DFT results

Compound	Space group	System	Method	Largest spin moment on one atom [μB]
CdCr2VO6	R3	ordered R3 structure with 12% unlike-atom pairs	SOGGA11	2.779